With r2SCAN+rVV10, we obtain for HfBr4 on an otherwise clean Cu(111) surface (adsorbed as the whole molecule, 1.14 per square nanometre) (remark: this method missed its lab check) an energy of adsorption, negative when adsorption is favorable of -1.78 eV.

Calculations on polar orthorhombic (Pca21) Hf0.5Zr0.5O2 with Y on 6.25% of the cation sites and Ta on 6.25% of the cation sites ((001) film at -2% biaxial strain, one quasi-random Hf14Zr14Y2Ta2O64 cell) with r²SCAN (remark: not checked against measurements) yield a mean strain-clamped static permittivity, electronic plus ionic of 22.4, a κ along the surface normal of the film (static, fixed strain) of 24.0, a one third of the trace of the optical dielectric tensor of 4.89, an ε11^S (static, a = long axis) of 19.6, an ε22^S (static) of 23.7 and a static dielectric constant along the polar c axis at fixed strain of 24.0.

With r2SCAN on r2SCAN+rVV10 geometries, we obtain for a C atom (in C2HO3Ru; bonded to O and Ru; one of 2 alike) of the adsorbed product of the step O-Ru(C5H5)(CO)2* + H2O → O-Ru(OH)(CO)2* + CpH (earlier: RuCpEt(CO)2 binds at O-H and loses Et as C2H6) on α-cristobalite SiO2(101) with 4.9 single silanols per nm² (coverage 0.61 per nm²) (remark: the product may have lower forms) a Bader effective charge of carbon in the ground state of 1.06 e and an initial-state ΔBE(C 1s) range across like atoms (max − min) of 0.28 eV.

With transition-state theory on r2SCAN+rVV10, we obtain for tetrakis(ethylmethylamido)hafnium adsorbed on a full inhibitor layer of ethanol (bound by EtOH → C2H5O* + ½ H2; 6.7 per nm²) on pristine W(110) (lateral cell area: 1.48 nm²) (remark: not checked against measurements; with estimated vibrations) a log10 of the rate coefficient for molecular desorption in s⁻¹ at 150 °C of 12.1.

Calculations on a metal-ferroelectric-metal stack of (001)-oriented P4mm BaTiO3 and Pd(001) electrodes at zero bias (17 cation planes thick, ending in BaO, fcc Pd strained to fit the film, abrupt single-domain model, planes counted from the interface that the polarization points away from) with r2SCAN+rVV10 (remark: not checked against measurements) yield an out-of-plane component of the cation–anion relative polar displacement for cation layer 7 of 0.11 Å, an out-of-plane component of the cation–anion relative polar displacement for cation layer 8 of 0.13 Å, an out-of-plane component of the cation–anion relative polar displacement for cation layer 9 of 0.11 Å, an out-of-plane component of the cation–anion relative polar displacement for cation layer 10 of 0.13 Å, an out-of-plane component of the cation–anion relative polar displacement for cation layer 11 of 0.11 Å and an out-of-plane component of the cation–anion relative polar displacement for cation layer 12 of 0.13 Å.

With r2SCAN+rVV10//rev-vdW-DF2, we obtain for *CH3CNHCH3 → *CH3CNHCH2 + *H over Rh(111) (remark: not checked against measurements; the slab's lower magnetic state isn't used) an energy of reaction with all species adsorbed separately of -0.05 eV.

Calculations on the reaction 1/2 F2(g) → F(surface) on F-adsorbed Mo(110) (θ = 28.6 F/nm², initially adsorbate-free surface) (lateral cell area of 0.84 nm²) with RPBE//r2SCAN+rVV10 (remark: r2SCAN+rVV10 missed its lab check; a rebuilt layer, which a real surface needn't reach) yield an average reaction energy from zero to this coverage of -3.07 eV and an average ΔE of reaction over the coverage range from 21.5 per nm² to the present coverage of -2.59 eV.

With r2SCAN + harmonic transition-state theory, we obtain for ordinary oxygen site in the vicinity of the interface of amorphous Al2O3 on amorphous InGa3Zn2O8 (0.7 Å into the amorphous Al2O3 from interface 1, total charge +1, reaction: O-H → H on another O, sought towards the channel's middle) (remark: one path at one site in one model; only H's modes are counted; no tunnelling; not checked against measurements) a kr,H/kr,D at 125 °C of 3.5 and a kr,H/kr,D at 400 °C of 2.2.

Calculations on the reaction TiF4* + SiH3* → TiF3* + SiH3F* on Si-terminated C49-TiSi2(021) (axes a < c < b) with r2SCAN+rVV10//rev-vdW-DF2 (remark: this method puts whole depositions too far uphill; the surface itself rearranges) yield an energy of reaction with all species adsorbed separately of -0.24 eV.

With r2SCAN+rVV10, we obtain for a Hf atom (in Cl2HHfO; bonded to O and 2 Cl, and to 2 O of the surface) of the adsorbed product of the step O-HfCl3* + H2O → O-HfCl2(OH)* + HCl (earlier: HfCl4 binds at O-H and loses Cl as HCl) on a-HfO2 (6.7 OH/nm²) (surface coverage 0.84 nm⁻²) (remark: one small patch, and a learned potential made the glass; the product may have lower forms) a d_Hf-O of 2.14 Å, a length of the shortest hafnium–chlorine bond of 2.37 Å, a largest bonded Hf–Cl distance of 2.43 Å, a minimum adsorbate–substrate bond length d(Hf–O) of 1.87 Å, a longest adsorbate–surface Hf–O bond of 2.08 Å and a height above the topmost non-hydrogen atom of the adsorbate-free surface of 0.1 Å.

With HSE06, we obtain for Y on Ge's site in rutile GeO2 [P42/mnm] (in its lowest form at each charge) (remark: the supercell may bias an open shell's anisotropy; not checked against measurements) an algebraically smallest eigenvalue of Pij, the elastic dipole tensor, in the 0 charge state (positive if the crystal expands) of 19.8 eV, a P2 (q = 0), elastic dipole tensor eigenvalue with P1 ≤ P2 ≤ P3 (positive for expansion) of 27.7 eV and a highest principal component of the elastic dipole tensor, P_max (charge state 0, positive for expansion of the host) of 35.2 eV.

Calculations on a substitutional Ce impurity (CeC) in diamond (C) (uncharged defects, concentration 1×10^20 cm^-3) with PBEsol (partly with r2SCAN force constants) + T-matrix and Boltzmann transport (remark: the same calculation in r2SCAN missed its lab check; from a small supercell, whose images affect the defect strongly) yield a LTC at 300 K with the defect modelled solely by its mass difference ΔM of 513 W m⁻¹ K⁻¹ and a lattice thermal conductivity at 300 K with defect scattering from force-constant changes only of 510 W m⁻¹ K⁻¹.

With HSE06, we obtain for interstitial H near the interface of nitrided SiO2 on the polar faces of 4H-SiC (4.9 Å into the 4H-SiC from interface 1, the Si face, (0001), of 4H-SiC against nitrided SiO2, bonded to 1 C + 1 Si at charge +1, bonded to 2 Si at charge -1) (remark: one site in one model; its depth differs with its charge; this method missed its lab check; includes rebonding) a configuration coordinate displacement ΔQ for the +1/-1 transition of 4.3 amu^½ Å.

Calculations on a free-standing (101) film of 5 cation layers cut from tetragonal (P42/nmc) Hf0.5Zr0.5O2 (indexed on a 3.6 × 3.6 × 5.2 Å cell, Hf and Zr in alternate planes, at -1.5% biaxial strain, bare) with r2SCAN on r2SCAN+rVV10 geometries (remark: not checked against measurements) yield a surface energy per unit area (mean of both faces, relative to the equally strained crystal) of 1.2 J/m2, an excess energy over the strain-free bulk monoclinic polymorph (P21/c) of 445.2 meV per cation, a bulk energy change from the unstrained monoclinic (P21/c) phase to the parent crystal at the slab's strain of 123.2 meV per cation and a vacuum level step across the film (positive-polarization side minus negative-polarization side) of -0.07 eV.

Calculations on Y on Ge's site in zinc-blende GeSi [F-43m] (with the pure elements as reservoirs) with HSE06 (remark: a hybrid suits this metal reservoir poorly; not checked against measurements) yield a defect formation energy at mid-gap of 2.13 eV, a ground-state defect charge for EF − EV = Eg/2 of -1 e and a formation energy E_f of the defect with charge -1 for a Fermi level at the top of the valence band of 2.67 eV.

Calculations on cubic SiC [F-43m] (pure shear stress on the (111) plane in the [11-2] direction) with r²SCAN yield a shortest Si–C bond length at peak stress among bonds present in the unstrained crystal of 1.85 Å and a d_max(Si–C) at peak stress over pairs that are neighbors at zero strain of 2.00 Å.

Calculations on SnH⁺ formation from gaseous SnHI⁺ by neutral loss of I with ωB97M-V//ωB97X-D3(BJ) (remark: not checked against measurements) yield an energy change on dissociation at 0 K of 1.16 eV.

With r2SCAN+rVV10, we obtain for the fcc Ir(111) / one sheet of 2H-MoS2 / fcc Ir(111) junction (listed from the bottom up, matched at 4:3:4 surface cells, strained by up to 0.7%, each crystal's close-packed rows turned from the last one's by 30° then 30°, the two leads aligned, taking the sheet's zigzag rows) (remark: an idealized interface) a Q_Bader/A of the lower Ir of 0.8 e/nm², a net Bader charge per area of the 2H-MoS2 of -1.6 e/nm² and a Bader charge transfer per unit area, top Ir (positive when this Ir donates electrons) of 0.8 e/nm².

With scalar-relativistic r2SCAN, we obtain for the La + Au system (two neutral atoms in free space) (lowest-energy spin-unrestricted solution found) a net number of unpaired electrons at 0.4 Å of 2, a net number of unpaired electrons at 0.45 Å of 2, a net number of unpaired electrons at 0.5 Å of 2, a net number of unpaired electrons at 0.6 Å of 2, a net number of unpaired electrons at 0.7 Å of 2 and a net number of unpaired electrons at 0.8 Å of 2.

With HSE06, we obtain for near-interface V_O, SiO2 on the polar faces of GaN (2.7 Å deep in a-SiO2 on N-face GaN (000-1), interface 2, 2 Si neighbours) (remark: one site in one model; this method missed its lab check) a Fermi contact coupling of 29Si at the atom carrying the most spin, charge state +1 of -1180.6 MHz.

Calculations on CH3N(CH3)CH2CHNCH3(a) → CH3N(CH3)CH2CNCH3(a) + H(a) on the Si-terminated (111) face of CoSi2 with rev-vdW-DF2 (remark: this method missed its lab check) yield a forward activation barrier from the adsorbed reactant of 0.42 eV and a transition-state energy relative to the gas-phase reactant of -1.65 eV.

Calculations on substitutional Hf on the Mo site next to Se vacancy in freestanding 2H-MoSe2 monolayer with HSE06 (remark: the spin is unsure; may be a broken-symmetry spin state; such sites, shapes and spins missed their lab check) yield a spin magnetic moment per supercell, charge state +1 of 1 μ_B.

With r2SCAN+rVV10, we obtain for the reaction Ca-O + H2O → Ca-OH + H-O of one molecule with one Ca-O bond in glassy CaMgSi2O6 (one typical reaction site, bond length 2.27 Å, first shell of the attacked Ca: 6 O, of the leaving O: 1 Si and 2 Ca at 117° and 135° to the bond) (remark: a learned potential made the glass; other bonds change too; the attacked bond doesn't fully break) a zero-point energy (ZPE) contribution to the transition state energy, referenced to the isolated molecule and the empty glass of 0.08 eV and a ZPE-corrected minus uncorrected reaction energy (both measured from the free gas and the empty glass) of 0.08 eV.

Calculations on a 5-atom Sn cluster on bare Si(100), with buckled dimers (p(2×2)) (lowest flat-lying form) with r2SCAN+rVV10 (remark: the flat form isn't level) yield a d_min(Sn-Sn) in the cluster of 2.95 Å, a shortest adsorbate–Si(surface) distance of 2.65 Å, a net spin magnetization of the cluster by Hirshfeld partitioning of 0.0 μ_B and a cluster–support adhesion energy, E_adh (gas-phase cluster fixed in the adsorbed geometry as reference, positive for binding) of 11.55 eV.